Simulation summary

Formula	Space group	Theory	Remark	Result
Sr2CoPd3Al4	P-4m2, tetragonal	PET-OMat-S (machine-learned potential)	-	elastic constant C44 33.18 GPa; Poisson's ratio from the Hill-averaged bulk and shear moduli 0.347; longitudinal sound speed in the polycrystalline material 4.404 km/s; v_t (polycrystal) 2.132 km/s; Debye temperature Θ_D from the average sound velocity 263.6 K
Zr5IrGa2	I4/mmm	MACE-MPA-0 (machine-learned potential)	-	elastic constant C44 39.50 GPa; Poisson's ratio from the Hill-averaged bulk and shear moduli 0.384; longitudinal sound speed in the polycrystalline material 4.484 km/s; v_t (polycrystal) 1.945 km/s; Debye temperature Θ_D from the average sound velocity 243.5 K
MnPd2Ni	P4/mmm, tetragonal	PET-OMat-S (machine-learned potential)	not the ground state	elastic constant C44 85.90 GPa; Poisson's ratio from the Hill-averaged bulk and shear moduli 0.309; longitudinal sound speed in the polycrystalline material 4.239 km/s; v_t (polycrystal) 2.228 km/s; Debye temperature Θ_D from the average sound velocity 307.3 K
MoRu8	I4/mmm	MACE-MPA-0 (machine-learned potential)	-	elastic constant C44 236.1 GPa; Poisson's ratio from the Hill-averaged bulk and shear moduli 0.255; longitudinal sound speed in the polycrystalline material 6.949 km/s; v_t (polycrystal) 3.985 km/s; Debye temperature Θ_D from the average sound velocity 544.0 K
CsCuC2	P4/mmm, tetragonal	SevenNet-0 (machine-learned potential)	-	elastic constant C44 1.79 GPa; Poisson's ratio from the Hill-averaged bulk and shear moduli 0.260
Al2PSb	P3m1	PET-MAD-S 1.6 (machine-learned potential)	-	elastic constant C44 29.23 GPa; Poisson's ratio from the Hill-averaged bulk and shear moduli 0.273; Vickers hardness H_V from an empirical formula 5.141 GPa; longitudinal sound speed in the polycrystalline material 5.613 km/s; v_t (polycrystal) 3.138 km/s; Debye temperature Θ_D from the average sound velocity 356.5 K
Pb2SnSSe2	P-3m1, trigonal	PET-MAD-S 1.6 (machine-learned potential)	-	elastic constant C44 39.27 GPa; Poisson's ratio from the Hill-averaged bulk and shear moduli 0.289; longitudinal sound speed in the polycrystalline material 3.429 km/s; v_t (polycrystal) 1.867 km/s; Debye temperature Θ_D from the average sound velocity 204.3 K
TiTa4W5	P4/mmm	PET-OMAD-S (machine-learned potential)	-	elastic constant C44 49.03 GPa; Poisson's ratio from the Hill-averaged bulk and shear moduli 0.394; longitudinal sound speed in the polycrystalline material 4.089 km/s; v_t (polycrystal) 1.708 km/s; Debye temperature Θ_D from the average sound velocity 226.7 K
Al2AgCu4	R3m, rhombohedral	SevenNet-0 (machine-learned potential)	-	elastic constant C44 27.47 GPa; Poisson's ratio from the Hill-averaged bulk and shear moduli 0.380; longitudinal sound speed in the polycrystalline material 4.548 km/s; v_t (polycrystal) 1.998 km/s; Debye temperature Θ_D from the average sound velocity 279.9 K
LiSbO3 (lithium antimonate)	R-3c, rhombohedral	SevenNet-l3i5 (machine-learned potential)	-	elastic constant C44 101.2 GPa; Poisson's ratio from the Hill-averaged bulk and shear moduli 0.244; longitudinal sound speed in the polycrystalline material 7.018 km/s; v_t (polycrystal) 4.086 km/s; Debye temperature Θ_D from the average sound velocity 610.5 K
Sc4IrCoPd2	R-3m, rhombohedral	MACE-MPA-0 (machine-learned potential)	-	elastic constant C44 41.83 GPa; Poisson's ratio from the Hill-averaged bulk and shear moduli 0.340; longitudinal sound speed in the polycrystalline material 4.786 km/s; v_t (polycrystal) 2.357 km/s; Debye temperature Θ_D from the average sound velocity 306.4 K
MgHf2Ni4Al	P-3m1	MACE-MPA-0 (machine-learned potential)	-	elastic constant C44 60.31 GPa; Poisson's ratio from the Hill-averaged bulk and shear moduli 0.305; longitudinal sound speed in the polycrystalline material 5.099 km/s; v_t (polycrystal) 2.700 km/s; Debye temperature Θ_D from the average sound velocity 365.1 K